Compound & Functional & Remark & Forward barrier E$_{a}$,fwd, referenced to the adsorbed reactant [eV] \\
\hline
the reaction Rh(C2H5)F2* → RhF2* + C2H5* on Al/Rh-terminated RhAl(110) & optB88-vdW//rev-vdW-DF2 & the same calculation in rev-vdW-DF2 missed its lab check & 1.17 \\